Formula  Space group  System  Theory  Remark  Result
ferroelectric NaNO2  -  -  r2SCAN  -  hydrostatic charge constant (dh) 1.9 pC/N; lowest principal piezoelectric d coefficient (E ∥ polar axis) -0.84 pC/N; largest shear component of the piezoelectric tensor dij 22.0 pC/N; k²_max (thickness-shear mode) 6.5 %
YIr2P  I4_1/amd, tetragonal  -  r2SCAN  -  density 12.14 g/cm³; signed distance to the hull of all other phases (positive above) -9 meV/atom; E_coh per atom 6.54 eV atom⁻¹; DOS at EF 0.43 per eV per atom
K2Mo3O10  C2/c, monoclinic  -  DD-RSH-CAM with spin-orbit coupling  -  offset of the lowest direct gap above the band gap calculated with DD-RSH-CAM 0.00 eV
Na3AgSn2O6  C2/m, monoclinic  -  r2SCANh  -  calculated minimum direct band gap 2.72 eV; calculated SOC-corrected band gap 2.23 eV; density 5.71 g/cm³; signed distance to the hull of all other phases (positive above) 20 meV/atom
NdCu4Hg  F-43m, cubic  -  PBEsol  4f moments left out  net magnetization 0.0 μ_B/atom
Hf3Se2(10-10) surface  P6_3/mmc, hexagonal  -  r2SCAN+rVV10  -  surface energy per unit area 1.8 J/m2
InGeSe  R-3m, rhombohedral  -  evGW0 from r2SCAN  -  minimum vertical QP gap in eigenvalue-only self-consistent GW with fixed W (evGW0) 0.87 eV
CrVMoO7  P-1, triclinic  -  r2SCAN+U  -  density 3.70 g/cm³; signed distance to the hull of all other phases (positive above) 5 meV/atom
Au2Cd3  P-3m1, trigonal  -  r2SCAN, from the Fermi surface  -  directionally averaged Drude plasma energy 7.37 eV
Y2N  P-3m1  (01-11) surface  r2SCAN+rVV10  -  E_vac − EF 3.1 eV
CaMn2Al10  Fmmm, orthorhombic  -  Meep, on r2SCAN  -  extinction ratio of the wire-grid polariser at a wavelength of 248 nm 23.4 dB; wire-grid polarizer transmittance at 248 nm 57 %
Y2MgPd2  P4/mbm, tetragonal  -  anisotropic Eliashberg theory in r2SCAN  -  anisotropic Eliashberg Tc with the r2SCAN functional (incl. SOC correction, if any) 0.7 K
Li5Ni5Sn2O12  C2  -  r2SCAN+U  -  V/N 9 Å^3/atom
ScCdIn2  P4/mmm, tetragonal  -  r2SCAN  -  net magnetization 0.0 μ_B/atom
CdC6O2N10H8  P2_1/c, monoclinic  -  HSE06  -  calculated minimum direct band gap 5.98 eV; calculated SOC-corrected band gap 5.97 eV
CaAl2P2  P6_3/mmc, hexagonal  -  HSE06  -  BTE-calculated κ_latt in the direction of easiest heat flow at 300 K (DFT-HSE06) 17.72 W/m-K